Crystal, Space group, System, Functional, Result
Pt4Li2GeSi(112) slab, P4/mmm, -, RPBE, energy of oxygen adsorption with the revised Perdew–Burke–Ernzerhof (RPBE) functional -0.04 eV; ΔE_CO* (RPBE) -1.00 eV; relative adsorption energy E_ad(O) − E_ad(CO) at the RPBE level 0.96 eV
GaPt3Si5, Imm2, dilute P dopant, r²SCAN, enthalpy of dissolution per P atom 0.69 eV; enthalpy of solution of P at saturation 1.37 eV; ΔV per P atom 1.0 Å³; excess of the dissolution enthalpy at saturation over its element-referenced value 0.67 eV
Nb2AuC, P-3m1, -, r²SCAN, total magnetic moment per atom 0.00 μB/atom
cubic V2AlO4, -, -, r²SCAN, elongation of the equilibrium crystal shape 1.02; flatness of the Wulff polyhedron 1; average surface energy γ_avg of the Wulff particle 1.96 J m-2; E_form (5 nm NP) -2.676 eV per atom; sphericity Ψ of the equilibrium particle shape 0.96
PbTc2Mo4W7, P4/nmm, -, r2SCAN+rVV10, density ρ 15.01 g/cm3; energy relative to competing phases 37 meV atom⁻¹; cohesive energy 7.05 eV per atom; D(E_F) 0.55 per eV per atom
Os2ThP2(113) slab, P4/nmm, -, r²SCAN, E_surf 1.75 J m-2
Ti36GaO18, P3m1, -, r²SCAN, density ρ 5.17 g/cm3; energy relative to competing phases 23 meV atom⁻¹; cohesive energy 5.99 eV per atom; D(E_F) 0.32 per eV per atom
Sc3Ba4O8, I4/mmm, -, r²SCAN, enthalpy of formation -3.23 eV per atom
WCu2Te4, Pban, -, r2SCAN+rVV10, enthalpy of formation -0.05 eV per atom
K6Ir2O9, Pmmn, -, r²SCAN, density ρ 4.24 g/cm3; energy relative to competing phases 11 meV atom⁻¹; cohesive energy 3.98 eV per atom
Zn3CdSb2N6, P21, -, r2SCAN+rVV10, density ρ 6.55 g/cm3; energy relative to competing phases 112 meV atom⁻¹; cohesive energy 3.35 eV per atom
Al4OsCoLa2, P21/m, -, r²SCAN, volume per atom 19.9 Å³ per atom
RuCdHg10Se4S8, P1, spin polarization neglected, r2SCAN+rVV10, enthalpy of formation -0.19 eV per atom
V12BeCa3O32, P1, -, HSE06, volume per atom 13.4 Å³ per atom
NiZr2Si4SbTe, Cmmm, -, r²SCAN, energy relative to competing phases 26 meV atom⁻¹; D(E_F) 0.16 per eV per atom
Na23Sb7S32(010) slab, C2, -, r²SCAN, E_surf 0.26 J m-2